First-principles data

[r2SCAN molecular dynamics] bare rutile SnO2(110), recoil ejection of Sn from the surface, T = 0 K, cell area A = 1.29 nm², E_recoil = 16.08 eV, outward and ⊥ surface, Sn bound to 5 substrate O atoms, height −1.59 Å relative to the topmost atom, single trajectory: m(Sn) within the atomic spheres at t = 89.61 fs = 0.19 Bohr magnetons, m(Sn) within the atomic spheres at t = 110.61 fs = 0.38 Bohr magnetons, m(Sn) within the atomic spheres at t = 134.61 fs = 0.46 Bohr magnetons
[r2SCAN] amorphous In-Ga-Zn oxide (In:Ga:Zn = 2:3:1), Ga atom (bonded to 4 O; to 5 O without the defect; 2.08 Å from the defect) at an O vacancy with one H 5.5 Å away (charge +1; as H on metal; the missing O was bonded to 1 In and 2 Ga; the metals nearest to the vacant site are Ga at 1.8 Å, Ga at 2.1 Å, In at 2.3 Å, Ga at 2.8 Å and Ga at 3.3 Å) (remark: not checked against measurements; a learned potential made the glass; without the cell's charged background, about 0.2 eV higher per unit of positive charge; with the core hole its sign may differ): initial-state Ga 1s core-level shift (CLS) from the mean Ga binding energy in the defect-free film = 0.11 eV, Ga 1s binding energy shift without final-state effects, relative to the same atom in the absence of the defect = -0.01 eV
[HSE06 on r2SCAN geometries] additional Ni atom in organosilicate glass (SiCOH) containing one CH3 group for every three Si, in charge state 0, mean value across supercells (remark: not checked against measurements; the glass is a bond-switching model): migration barrier over 10 Å from the lowest-energy site = 1.20 eV
[r2SCAN] a-In-Ga-O (cation ratio In:Ga = 1:5), 60 Ga atoms, non-defective cell, melt-quench realization 8 (remark: not checked against measurements; a learned potential made the glass): mean Ga 1s core-level binding-energy shift in the initial-state approximation for the 34 sites bonded to 4 O, with respect to the mean of all Ga sites = 0.02 eV, mean Ga 1s core-level binding-energy shift in the initial-state approximation for the 23 sites bonded to 5 O, with respect to the mean of all Ga sites = 0.00 eV, mean Ga 1s core-level binding-energy shift in the initial-state approximation for the 3 sites bonded to 6 O, with respect to the mean of all Ga sites = -0.17 eV
[BEEF-vdW on rev-vdW-DF2 geometries] uncoated TiN(100) substrate, ordered monolayer of the carboxylic acid C12H24O3 (R-COOH → RCOO* + ½ H2, R = 11-hydroxyundecyl), 3.2 molecules per square nanometre, with 2 in the computational cell (remark: not checked against measurements): energy change per molecule on reaction of the gas with the uncoated surface (negative if energy is released) = -2.83 eV, bare-surface work function Φ0 = 3.14 eV
[HSE06] MgO (magnesium monoxide), Ti atom occupying a Mg lattice site next to the H interstitial, charge -1, spin 1, about C3v symmetry, nucleus: O with 5 Mg at 2.05 to 2.12 Å and 1 Ti at 2.23 Å, 2.23 Å from the atom with the most spin, mean of 3 alike: ¹⁷O A_iso = 0.91 MHz, anisotropic part b of the ¹⁷O hyperfine interaction (A∥ = a_iso + 2b) = -0.92 MHz, eQV_zz/h at the ¹⁷O nucleus = -0.16 MHz, asymmetry parameter of the electric-field-gradient (EFG) tensor = 0.61, atomic spin population (Voronoi partitioning) = 0.033 electrons, Np↑ − Np↓ in the atom's PAW sphere = 0.005 electrons
[r2SCAN] Bi2O2Se (bismuth oxyselenide) [I4/mmm, tetragonal], brittle cleavage parallel to the (001) crystallographic plane, anti-ThCr2Si2-type structure, a cut that shares one atomic plane's atoms between the two sides, with O outermost on both sides (remark: not checked against measurements; the clean faces are a reconstruction, which may need heat to form; may depend on the slab's thickness): ideal work of separation to form two surfaces relaxed with (1×1) periodicity = 2.42 J m-2
[r2SCAN] amorphous Ga2O3, Ga atom (with a share of the trapped electrons; neighbours O at 1.90, 1.91, 1.93 and 2.21 Å; nearest metal Ga at 2.48 Å; 1.76 Å from the defect) at an O vacancy with one H 2.6 Å away (charge -1; as H on metal; the missing O was bonded to 4 Ga; the metals nearest to the vacant site are Ga at 1.5 Å, Ga at 1.8 Å, Ga at 2.3 Å, Ga at 2.3 Å and Ga at 3.3 Å) (remark: such values missed their lab check; a learned potential made the glass; metals trap two of the electrons): NQCC C_Q for Ga-71 = -19.9 MHz, EFG tensor asymmetry = 0.13
[r2SCAN+rVV10] Si0.5Ge0.5(100)-(2×1) with one F per dimer atom, etch step (*Ge)2(*GeF)SiF + F(g) → (*Ge)(*GeF)SiF2 + *Ge• (F• breaking the Si-Ge back bond, from the Si side), four-coordinate silicon site, initial bond distances 1.59 Å to fluorine and 2.38, 2.39 and 2.46 Å to germanium, 1.22 nm² cell (remark: its electronic state is in doubt; one random arrangement of the alloy): reaction ZPE change, ΔZPE_rxn (product minus separated reactants) = 0.05 eV
[harmonic transition-state theory on r2SCAN+rVV10//rev-vdW-DF2] SiH2I2* dissociation into SiHI2* and H* on Si-terminated Mo3Si(110) with 17.0 preadsorbed O atoms per nm², 1.35 nm² of surface per periodic cell (remark: the same calculation in rev-vdW-DF2 missed its lab check on clean surfaces' barriers; the surface itself rearranges; the layer rearranges into a lower form than its reference; it may split as it lands; the layer has a lower arrangement that the search missed; the barrier may be too high, as the path starts above the reactants' lowest state; the saddle has no imaginary mode on a rigid slab; counts from the reactant's rearranged layer; the top may be too high, as its layer is in a higher form than the reactant's; the search may have missed a lower arrangement of the layer; may include a further rebuilding of the surface; the saddle is mainly another motion than the bond's breaking): log10 of the forward rate constant in s⁻¹ at 200 °C = -2.5, log10 of the forward rate constant in s⁻¹ at 300 °C = 0.0, log10 of the forward rate constant in s⁻¹ at 400 °C = 1.8
[r2SCAN molecular dynamics] BN (boron nitride), B recoil, hexagonal BN structure, bonded to 3 N, 192-atom cell at 0 K, at r2SCAN+rVV10's lattice, kicked about 3° off [10-10], 59° from pointing at a bonded neighbour, on a line that passes 0.1 Å from the N atom 2.9 Å ahead: maximum kinetic energy of any atom other than the PKA at a recoil energy of 11.9 eV = 2.2 eV, maximum kinetic energy of any atom other than the PKA at a recoil energy of 14.3 eV = 1.9 eV, maximum kinetic energy of any atom other than the PKA at a recoil energy of 17.2 eV = 1.7 eV, maximum kinetic energy of any atom other than the PKA at a recoil energy of 20.6 eV = 2.1 eV, maximum kinetic energy of any atom other than the PKA at a recoil energy of 24.8 eV = 3.9 eV, maximum kinetic energy of any atom other than the PKA at a recoil energy of 29.7 eV = 6.4 eV
[HSE06-D3//r2SCAN+rVV10] CoCp2 adsorbed on a free monolayer of WS2, molecularly adsorbed at 0.72 per nm² (remark: not checked against measurements; the gap nearly closes, so it's sensitive to the cell and method): energy of adsorption, negative when adsorption is favorable = -0.67 eV